Q: What does r2SCAN on HSE06 geometries give for Bi on Si's site next to Te on Si's site in diamond cubic Si in Fd-3m (charge 0, spin 1/2, about C3v symmetry, nucleus: Bi with 3 Si at 2.62 to 2.63 Å and 1 Te at 3.21 Å, part of the defect, 3.99 Å from the atom with the most spin) (remark: probably depends on the cell's size)?
A: The net spin on the atom (in its Voronoi cell) is 0.010 electrons.

Q: What does r2SCAN on HSE06 geometries give for Tc substituting for Hf in monoclinic hafnium oxide in No. 14 (charge -1, spin 1, about C1 symmetry, nucleus: Hf with 7 O at 2.04 to 2.25 Å, 3.39 Å from the atom with the most spin)?
A: The net spin on the atom (in its Voronoi cell) is 0.001 electrons.

Q: What does DD-PBE0 on HSE06 geometries give for a pair made of Sc substituting for Zr and Nb substituting for Zr in monoclinic zirconia (charge +1, spin 1/2, about C1 symmetry, nucleus: Nb with 7 O at 1.87 to 2.32 Å, part of the defect, 4.27 Å from the atom with the most spin) (remark: a lower, rearranged state exists)?
A: The net spin on the atom (in its Voronoi cell) is -0.001 electrons.

Q: What does DD-PBE0 on HSE06 geometries give for a pair made of Mn substituting for Ga and B substituting for Ga in wurtzite gallium nitride in No. 186 (charge 0, spin 2, about C1 symmetry, nucleus: Ga with 4 N at 1.95 to 1.96 Å, 3.18 Å from the atom with the most spin)?
A: The net spin on the atom (in its Voronoi cell) is 0.008 electrons.

Q: What does HSE06 give for a pair made of La substituting for Hf and Al substituting for Si in HfSiO₄ (hafnium silicate) in No. 141 (charge -1, spin 1/2, about C1 symmetry, nucleus: Hf with 8 O at 2.05 to 2.30 Å, 2.05 Å from the atom with the most spin)?
A: The net spin on the atom (in its Voronoi cell) is -0.013 electrons, the net s spin on the atom (in its PAW sphere) is -0.001 electrons, the net p spin on the atom (in its PAW sphere) is -0.001 electrons and the net d spin on the atom (in its PAW sphere) is -0.013 electrons.

Q: What does PBEsol on HSE06 geometries give for Cr substituting for Si in zinc-blende SiGe in No. 216 (an ordered alloy, charge -1, spin 3/2, about C3v symmetry, nucleus: Si with 4 Ge at 2.37 to 2.40 Å, 4.07 Å from the atom with the most spin, mean of 3 alike) (remark: may be spin-contaminated)?
A: The net spin on the atom (in its Voronoi cell) is 0.008 electrons.

Q: What does HSE06 give for interstitial Rh in beta-silicon nitride in No. 176 (charge 0, spin 1/2, about C1 symmetry, nucleus: Si with 4 N at 1.73 to 1.75 Å, 3.18 Å from the atom with the most spin)?
A: The net spin on the atom (in its Voronoi cell) is 0.000 electrons.

Task: estimate the DD-PBE0 on HSE06 geometries result for a pair made of interstitial Li and C substituting for Si in low quartz (silica) (charge 0, spin 1/2, about C1 symmetry, nucleus: Si with 4 O at 1.60 to 1.66 Å, 2.69 Å from the atom with the most spin).
Answer: net spin on the atom (in its Voronoi cell) 0.003 electrons

Task: estimate the PBEsol on HSE06 geometries result for a pair made of Y substituting for Al and Ca substituting for Al in α-alumina in No. 167 (charge 0, spin 1/2, about C1 symmetry, nucleus: Y with 8 O at 2.07 to 3.00 Å, part of the defect, 4.13 Å from the atom with the most spin).
Answer: net spin on the atom (in its Voronoi cell) 0.014 electrons

Q: What does r2SCAN on HSE06 geometries give for a pair made of Sc substituting for Si and C on the Si site in 4H-silicon carbide in No. 186 (4H polytype, charge 0, spin 1/2, on the hexagonal site of Si and the quasi-cubic site of Si, about Cs symmetry, nucleus: C with 4 Si at 1.88 to 1.89 Å, 2.93 Å from the atom with the most spin)?
A: The net spin on the atom (in its Voronoi cell) is 0.038 electrons.

Q: What does HSE06 give for Co substituting for La in hexagonal lanthanum oxide in No. 164 (charge -1, spin 3/2, about C3v symmetry, nucleus: Co with 4 O at 2.00 to 2.08 Å, part of the defect and with the most spin)?
A: The net spin on the atom (in its Voronoi cell) is 2.731 electrons, the net s spin on the atom (in its PAW sphere) is 0.016 electrons, the net p spin on the atom (in its PAW sphere) is 0.036 electrons and the net d spin on the atom (in its PAW sphere) is 2.631 electrons.

Q: What does r2SCAN on HSE06 geometries give for N on O's site next to W on Hf's site in HfZrO4 in Pc (polar orthorhombic phase, Hf and Zr in alternate (001) planes, charge 0, spin 1/2, on the O site with 2 Hf and 1 Zr at a mean 2.11 Å, about C1 symmetry, nucleus: W with 1 N at 1.77 Å and 5 O at 1.99 to 2.30 Å, part of the defect and with the most spin)?
A: The net spin on the atom (in its Voronoi cell) is 0.772 electrons.